crystal & symmetry & functional & remark & energy of formation [eV per atom] & expt. \\
\hline
PtPdSi₂ & Pmn2₁, #31 & r²SCAN+rVV10 & doubtful: it includes the strain energy of another functional's geometry & -0.62 & - \\
Y3InN4 & Pm-3m & DFT-LDA & doubtful: it includes the strain energy of another functional's geometry & -1.55 & - \\
ordered Ge₀.₃₇₅Si₀.₆₂₅ & Pm, #6 & MACE-MPA-0 (machine-learned potential) & - & 0.01 & - \\
ordered Ta₀.₅Nb₀.₅SbO₅ & P1, #1 & DFT (PBEsol) & doubtful: it includes the strain energy of another functional's geometry & -2.08 & - \\
Ti₂ZrNbSi₈ & Cm, #8 & DFT (PBEsol) & - & -0.64 & - \\
C49 TiSi₂ & - & rVV10 & doubtful: it includes the strain energy of another functional's geometry & -0.43 & TiSi2 (Fddd): formation enthalpy -42.9 kcal/mol (298 K) \\
ordered SrHf₀.₅Ti₀.₅O₃ & P4/mbm, #127 & MACE-MPA-0+D3(BJ) (machine-learned potential) & - & -3.51 & - \\
Bi₃Sb₃Se₂STe₆ & Cm, #8 & PBE+D3(BJ) & - & -0.25 & - \\